{"formula": "WSeS (tungsten sulfide selenide)", "sg": "C2/m, No. 12", "case": "neutral S-on-Se antisite (S_Se) (site 1 of 2), 24-atom simulation cell, with respect to the elemental phases", "xc": "PBE+D3(BJ)", "defect formation energy [eV]": -0.57}